DFT results

## amorphous In-Ga-Zn oxide (In:Ga:Zn = 4:2:3), O atom (bonded to 2 In and 2 Zn; 3.38 Å from the defect) at an O vacancy with one H 3.4 Å away (charge -1; as H on metal; the missing O was bonded to 1 In, 1 Ga and 2 Zn; the metals nearest to the vacant site are In at 1.4 Å, In at 2.1 Å, In at 2.1 Å, Zn at 3.0 Å and Ga at 3.4 Å)
r2SCAN results
remark: not checked against measurements; a learned potential made the glass; metals trap two of the electrons, and in HSE06 such forms are almost never as stable as charge +1; without the cell's charged background, about 0.2 eV higher per unit of positive charge; with the core hole its sign may differ
initial-state chemical shift of the O 1s binding energy from its mean in the defect-free film: -0.46 eV
defect-induced initial-state shift in the O 1s binding energy of the same atom: -0.11 eV

## BN (space group P63mc), wurtzite structure, in tension along [10-10], other stresses relaxed
r2SCAN results
minimum phonon frequency over q-points commensurate with a small supercell at a tensile strain of 10% (excluding acoustic modes at Γ, imaginary given as negative): 9.70 THz

## CO on S's site in free-standing monolayer 1T-HfS2
HSE06 results
remark: one charge is never the lowest in HSE06 (negative U); such values missed their lab check
(+/2+) defect level above the top of the valence band: 1.32 eV
(+/2+) defect level below the bottom of the conduction band: 0.86 eV
defect level ε(+2/+1) with respect to the vacuum level: -5.74 eV

## a-SiO$_{2}$ with 4.1 surface OH sites per nm², band of the skeletal bend at N bonded to two C and Si (mixed with the skeletal bend at Si bonded to two C, N and O; one mode per cell) at the reacting site after the step O-H* + SiMe3(NEt2) → O-SiMe2(NEt2)* + CH4, 1.5 nm² cell
rev-vdW-DF2 results
remark: such values missed their lab check in r2SCAN+rVV10; one small patch, and a learned potential made the glass; the product may have lower forms
harmonic frequency: 518 1/cm

## one Al adatom on the clean monoclinic HfO$_{2}$($\bar{1}$11) surface
transition-state theory on r²SCAN+rVV10 results
remark: this method missed its lab check on barriers
hopping rate per path in the second easiest direction at 25 °C: 6.8e-07 s⁻¹
hopping rate per path in the second easiest direction at 100 °C: 0.0050 s⁻¹
hopping rate per path in the second easiest direction at 250 °C: 130 s⁻¹
hopping rate per path in the second easiest direction at 400 °C: 35000 s⁻¹

## an adatom of Cr on free-standing monolayer phosphorene
rev-vdW-DF2 results
remark: the same atoms are lower as another defect; not checked against measurements
binding energy of the free neutral atom to the sheet (positive if bound): 1.94 eV

## hydroxylated, reconstructed SrO-terminated (001) surface of tetragonal SrTiO$_{3}$, with OH bridging two Sr and lattice OH, after adsorbing 3.3 HCl per nm², removal of one surface atom as H2O(g), 1.21 nm² cell
HSE06//r²SCAN+rVV10 results
remark: not checked against measurements; a rebuilt layer, which a real surface needn't reach; an upper bound
removal energy at the easiest site found, with any ligands taken from the surface: 0.57 eV

## alpha-Al$_{2}$O$_{3}$ (space group R$\bar{3}$c), Ni$_\text{i}$, net spin 2 μB at charge +2 and 1 μB at charge +1
DD-r²SCAN results
remark: such values missed their lab check
E(q = +2, R$_{eq}$ of q = +1) − E(q = +2, R$_{eq}$ of q = +2): 1.59 eV
HR factor, q = +2, starting at the q = +1 geometry: 20
effective phonon frequency ħΩ for charge state +2 in the +2/+1 configuration coordinate diagram: 75 meV
E(q = +1, R$_{eq}$ of q = +2) − E(q = +1, R$_{eq}$ of q = +1): 1.60 eV
HR factor, q = +1, starting at the q = +2 geometry: 20
effective phonon frequency ħΩ for charge state +1 in the +2/+1 configuration coordinate diagram: 74 meV

## rutile TiO$_{2}$ (space group P4$_{2}$/mnm), Au$_\text{Ti}$, net spin 0 μB at charge -1 and 1 μB at charge -2
HSE06 + one-dimensional multiphonon theory results
remark: depends on the cell's size; a lower state was found; from an extrapolated curve; such values missed their lab check badly, and real capture can be far faster
direct NMP electron capture cross section, 300 K, charge state -1: 1.3e-14 cm²
direct NMP electron capture cross section, 150 K, charge state -1: 1.8e-14 cm²
direct NMP electron capture cross section, 450 K, charge state -1: 1e-14 cm²
nonradiative electron capture coefficient at 300 K, direct multiphonon emission, for a center initially in charge state -1: 1.6e-07 cm³/s
activation energy of the electron capture cross-section near 300 K, charge state -1: -0.01 eV

## reaction Co(acac)2(g) + 2 SiH2I2(g) → CoSi2(s) + 3/2 CH3CCC(CH3)O(g) + 5/2 CO(g) + 5/2 H2(g) + 4 HI(g), acac: acetylacetonate
ωB97M(2) with measured sublimation enthalpies and rev-vdW-DF2's formation energy of the solid results
remark: the same calculation in ωB97M-V missed its lab check
ΔH$_{rxn}$(298 K): 6.47 eV

## palladium interstitial in amorphous Ti$_{37}$Al$_{27}$C$_{36}$, relaxed from the largest voids, mean over sites
r2SCAN results
remark: this method missed its lab check; a learned potential made the glass; an estimate, as the glass settled further at some sites; single hops understate the barrier to diffusion
insertion energy at the transition state of the easiest hop, with respect to bulk Pd: -0.16 eV

## commensurately strained Al$_{0.25}$Ga$_{0.75}$N on (0001) GaN, N atom (bonded to 4 Ga at 1.94 to 1.96 Å; 3.2 Å from the defect's centre; 6.1 Å into the GaN from the interface at the N face (000-1) of GaN) at an N vacancy (charge 0; spin moment 1 μB; 6.2 Å into the GaN from the interface at the N face (000-1) of GaN) in a stack
PBEsol ΔSCF on HSE06 geometries results
remark: atoms' shifts narrowly missed their lab check; one small model of the interface; the alloy is an ordered stand-in
N 1s initial-state shift with respect to the average binding energy in the interior of the GaN without the defect: 0.03 eV
final-state shift ΔE$_{fin}$(N 1s) relative to the defect-free GaN interior mean: -0.16 eV

## amorphous oxide of In and Zn in the atomic ratio 1:1, In atom (bonded to 5 O and 1 H; to 5 O without the defect; 2.02 Å from the defect) at interstitial H (charge -1; as H on metal; nearest metals Zn at 1.6 Å, In at 2.0 Å, Zn at 2.4 Å, Zn at 2.7 Å and Zn at 3.1 Å)
HSE06 on r²SCAN geometries results
remark: such values missed their lab check, which had only other elements; a learned potential made the glass; usually not the lowest form at this charge; includes a lasting rearrangement of the glass
¹¹⁵In NMR quadrupolar coupling parameter C_Q: 255 MHz

## diamond cubic Si (space group Fd-3m), Au on Si's site next to interstitial Li, net spin 3 μB at charge +1 and 2 μB at charge 0
HSE06 + one-dimensional multiphonon theory results
remark: the spin is unsure; such values missed their lab check badly, and real capture can be far faster
hole capture cross-section σ$_{p}$ at 300 K via direct multiphonon emission, defect charge q = 0 before capture: 5.5e-15 cm²
hole capture cross-section σ$_{p}$ at 150 K via direct multiphonon emission, defect charge q = 0 before capture: 3.4e-15 cm²
hole capture cross-section σ$_{p}$ at 450 K via direct multiphonon emission, defect charge q = 0 before capture: 7.2e-15 cm²
hole trapping coefficient at 300 K via direct multiphonon emission, trap charge state 0 prior to capture: 8.5e-08 cm³/s
thermal activation energy of σ$_{p}$ near 300 K, hole capture by the defect in charge state 0: 0.02 eV

## bare Rh(111), band of the antisymmetric C-H stretch of CH3 bonded to C (the highest in wavenumber of 3 such; 2 modes per cell) at the reacting site after the step ZnEt2 → ZnEt* + Et*, 1.0 nm² cell
rev-vdW-DF2 results
remark: such values missed their lab check in r2SCAN+rVV10; the product may have lower forms
intensity-weighted band center in the harmonic approximation: 2964 1/cm

## a-In–Ga–Zn–O with cation ratio In:Ga:Zn = 2:1:3, O atom (neighbours Zn at 1.89 Å (which has 4 O), Zn at 1.96 Å (5 O), Zn at 2.09 Å (5 O), In at 2.12 Å (4 O); 2.89 Å from the defect) at interstitial H (charge -1; as H on metal; nearest metals In at 1.8 Å, Zn at 2.4 Å, Zn at 2.5 Å, In at 2.8 Å and Zn at 3.0 Å)
LAK ΔSCF on r²SCAN geometries results
remark: not checked against measurements; a learned potential made the glass; usually not the lowest form at this charge; without the cell's charged background, about 0.2 eV higher per unit of positive charge
O 1s chemical shift in binding energy, referenced to the average of all O sites in the defect-free film: 0.04 eV

## monoclinic (P21/c) ZrO$_{2}$ with N on 1.56% of the anion sites and H on 1.56% of the anion sites, stress-free, Zr32O62NH cell
HSE06 results
remark: not checked against measurements
pseudocubic short-axis length: 5.153 Å
intermediate-length cell edge in the pseudocubic setting: 5.194 Å
length of the longest pseudocubic cell edge: 5.322 Å

## a-In–Ga–Zn–O with cation ratio In:Ga:Zn = 1:1:2, O atom (bonded to 2 In and 2 Ga; to 1 In and 2 Ga without the defect; 3.05 Å from the defect) at an O vacancy (charge +2; the missing O was bonded to 1 In and 2 Zn; nearest metals Zn at 2.0 Å, Zn at 2.4 Å, In at 2.7 Å, Ga at 3.1 Å and Ga at 3.5 Å)
HSE06 on r²SCAN geometries results
remark: such values missed their lab check; a learned potential made the glass
C_Q(¹⁷O): -3.78 MHz

## the reaction CH3* → CH2* + H* on Si-terminated tetragonal MoSi2(112) precovered with 6.5 CH3 per nm², 1.24 nm² cell
RPBE//rev-vdW-DF2 results
remark: the surface itself rearranges; the layer rearranges into a higher form than its reference, and a lower one may exist; the layer has a lower arrangement that the search missed; may include a further rebuilding of the surface
barrier height from the adsorbed reactant to the transition state: 0.60 eV

## cubic magnesium oxide (MgO) (space group Fm$\bar{3}$m), Sc$_\text{Mg}$-H$_\text{i}$ complex, in its lowest form at each charge
HSE06 results
remark: not checked against measurements
diagonal component of the isotropic elastic dipole tensor, P$_{11}$ = P$_{22}$ = P$_{33}$ (charge state 0, positive for lattice expansion): 11.7 eV

## wurtzite AlN (space group P6$_{3}$mc), O$_\text{N}$-Sc$_\text{Al}$ complex, charge -1
r2SCAN results
remark: such values missed their lab check
N 1s initial-state CLS (binding-energy scale, perfect-crystal reference) of one atom at a distance of 2.5 Å from the defect centre: -1.02 eV
N 1s ΔBE (initial state, defective minus perfect crystal, 2-atom average at 2.9 Å from the defect center): -0.69 eV
N 1s ΔBE (initial state, defective minus perfect crystal, 2-atom average at 3.1 Å from the defect center): -0.92 eV
N 1s initial-state CLS (binding-energy scale, perfect-crystal reference) of one atom at a distance of 3.4 Å from the defect centre: -0.59 eV
N 1s ΔBE (initial state, defective minus perfect crystal, 2-atom average at 3.5 Å from the defect center): -0.23 eV
N 1s initial-state CLS (binding-energy scale, perfect-crystal reference) of one atom at a distance of 4.5 Å from the defect centre: -0.60 eV

## orthorhombic iridium silicide (IrSi) (space group Pnma), MnP-type structure, axes b < a < c, in tension along [001], other stresses relaxed
PBEsol results
true stress in tension at 15% strain: 24.2 GPa
true stress in tension at 16.2% strain: 24.5 GPa
true stress in tension at 16.9% strain: 24.2 GPa

## interstitial H near the interface of Si3N4 on Si(001), 1.5 Å into the amorphous Si3N4 from interface 2, bonded to 1 N at charge +1, bonded to 1 Si at charge -1
HSE06 results
remark: one site in one model
net spin polarization N↑ − N↓ in charge state +1: 0.00 Bohr magnetons
d$_{min}$ of the H atom (bond to N, q = +1): 1.012 Å
atomic charge of H in the intrinsic atomic orbital basis, charge state +1: 0.32 e

## 4H-SiC (space group P63mc), Si on C's site next to Si on C's site, 4H polytype, charge +1, spin 1/2, on the hexagonal site of C and the hexagonal site of C, about Cs symmetry, nucleus: Si with 4 C at 1.86 to 1.89 Å, 3.75 Å from the atom with the most spin, mean of 2 alike
HSE06 results
spin density integrated over the atom's Voronoi cell: 0.004 electrons
l = 1 component of the spin population in the atom's PAW sphere: 0.001 electrons
d-projected spin magnetization within the atom's PAW sphere: 0.002 electrons

## reaction TiCpCl3(g) + 7 SiH3Cl(g) → TiSi2(s) + 5 SiCl2(g) + 5/2 C2H2(g) + 21/2 H2(g)
optB88-vdW//rev-vdW-DF2 results
remark: this method missed its lab check, putting depositions too far uphill
ΔE$_{el}$ for the reaction: 12.73 eV
reaction free energy at 200 °C with each gas at 1 bar: 5.66 eV
reaction free energy at 300 °C with each gas at 1 bar: 4.36 eV
reaction free energy at 400 °C with each gas at 1 bar: 3.05 eV

## amorphous Al2O3 on amorphous InGaZnO4, O atom (bonded to 3 Al at 1.76 to 1.86 Å; 3.8 Å from the defect's centre; 4.6 Å into the amorphous Al2O3 from the interface) at an O vacancy with added 2 F (charge 0; 2.3 Å into the amorphous Al2O3 from the interface) in a stack
HSE06 ΔSCF results
remark: atoms' shifts narrowly missed their lab check; one small model of the interface
XPS binding-energy shift of O 1s from the same atom's defect-free value: -0.32 eV

## Ti2CN (space group I41/amd), Mg migration by the vacancy mechanism, an ordered alloy, on Ti's site, paired with a vacancy of Ti
optB86b-vdW on r²SCAN geometries results
remark: the same calculation in r2SCAN missed its lab check
extrinsic diffusion activation energy (fixed vacancy concentration): 4.44 eV

## bixbyite In$_{2}$O$_{3}$, Mn$_\text{In}$, C2-symmetric In site, charge +2, 2 unpaired electrons, no free-carrier scattering, 1e20 defects/cm³
r²SCAN + T-matrix and Boltzmann transport results
remark: this method missed its lab check on dopants that give free carriers; leaves out scattering by the defect's spin or reorientation; sensitive to a small gap between the defect's levels
mean phonon-defect scattering rate at 0.5 THz (mass perturbation only): 0.0042 ns⁻¹
mean phonon-defect scattering rate at 1 THz (mass perturbation only): 0.064 ns⁻¹
mean phonon-defect scattering rate at 1.5 THz (mass perturbation only): 0.32 ns⁻¹
mean phonon-defect scattering rate at 2 THz (mass perturbation only): 1.0 ns⁻¹
mean phonon-defect scattering rate at 3 THz (mass perturbation only): 5.5 ns⁻¹
mean phonon-defect scattering rate at 4 THz (mass perturbation only): 22 ns⁻¹

## H at the Σ3 (112) symmetric tilt boundary with a [1$\bar{1}$0] tilt axis in fcc iridium, interstitial, 2.76 solute atoms per nm²
PBEsol + SOC + Landauer transport results
remark: the same calculation in r2SCAN missed its lab check on pure metals' clean boundaries; may not be converged; the boundary changed form in its last relaxation
change in specific resistance relative to the clean grain boundary: -0.026 fΩ m²
area-normalized resistance: 0.575 fΩ m²
mean electron reflection probability: 52.2 %
specific Landauer conductance (per unit area): 0.9078 ×10¹⁵ S/m²

## cubic aluminum arsenide (AlAs) (space group F$\bar{4}$3m), in biaxial tension in (111), equal strains in the plane, free along its normal
r2SCAN results
relative volume change at 12% biaxial strain: 19.8 %
relative volume change at 14% biaxial strain: 23.4 %
relative volume change at 16% biaxial strain: 27.0 %
relative volume change at 18% biaxial strain: 30.7 %
relative volume change at 20% biaxial strain: 34.4 %
relative volume change at 22% biaxial strain: 38.2 %

## alpha-GaN, Fe$_\text{Ga}$-Li$_\text{i}$ complex, charge +1, spin 5/2, about Cs symmetry, nucleus: Ga with 4 N at 1.94 to 1.95 Å, 3.2 Å from the atom with the most spin, mean of 2 alike
PBEsol on HSE06 geometries results
⁶⁹Ga quadrupole coupling constant: -2.80 MHz
spin density integrated over the atom's Voronoi cell: 0.014 electrons

## otherwise clean (110)-oriented GaAs surface, reaction Al(CH3)2* → AlCH3* + CH3* (decomposition of an adsorbed fragment; the group's CH3 moves to a surface Ga atom that is bonded to its site, and its Al atom bonds to a surface As atom that is two bonds from its site) at two bonded surface atoms (Ga-CH3 and As-Al(CH3)2), 1.35 nm² cell
RPBE//r²SCAN+rVV10 results
remark: r2SCAN+rVV10 missed its lab check on barriers; the surface rearranged as it relaxed
activation barrier relative to the start of the reaction pathway: 0.56 eV
reverse activation energy: 0.07 eV